PBEsol+D3 gives tetragonal Zn5S4Te in I-4m2 a computed band gap of 1.19 eV.